First-principles data

According to r2SCAN, a (151)-oriented surface of Mn₃Ga₂Al in #65 has a surface energy of 1.45 J/m2.
At the r2SCAN level, a (310)-oriented surface of Sc₅CS₄ in #87 shows a surface energy of 0.80 J/m2.
At the r2SCAN level, the (101) surface of Ca2HfO4 in Pbam shows a surface energy of 1.25 J/m2.
At the r2SCAN+rVV10 level, a (110)-oriented surface of Cu₂Al₂Te₃S in #5 shows a surface energy of 0.53 J/m2.
At the r2SCAN level, the (21-30) surface of hexagonal YGaO3 in P63cm shows a surface energy of 1.02 J/m2.
According to r2SCAN, a (001)-oriented surface of HfZr₄C₄ in #12 has a surface energy of 2.02 J/m2.
According to r2SCAN, a (001)-oriented surface of Ba₂WO₅ in #62 has a surface energy of 0.48 J/m2.
According to r2SCAN, a (201)-oriented surface of HfZr₅N₅ in #12 has a surface energy of 2.01 J/m2.
At the r2SCAN level, a (312)-oriented surface of Nb₂Si in #140 shows a surface energy of 2.58 J/m2.
At the r2SCAN level, a (210)-oriented surface of MgZn₃S₄ in #215 shows a surface energy of 0.76 J/m2.
At the r2SCAN level, a (001)-oriented surface of CaNi₅Si₂ in #139 (spin polarisation off) shows a surface energy of 1.19 J/m2.
At the r2SCAN+D4 level, the (010) surface of ScGeTe4 in Cmc21 shows a surface energy of 0.16 J/m2.
According to r2SCAN, a (11-1)-oriented surface of TlBa₂NbO₆ in #12 has a surface energy of 1.02 J/m2.
At the r2SCAN level, a (110)-oriented surface of Ta₃N₅ in #63 shows a surface energy of 1.24 J/m2.
At the r2SCAN+rVV10 level, the (310) surface of Ag2GeS3 in Cmc21 (remark: perhaps lowered by a distortion) shows a surface energy of 0.45 J/m2.
According to r2SCAN, a (102)-oriented surface of LaPt₂Si₂ in #129 has a surface energy of 1.40 J/m2.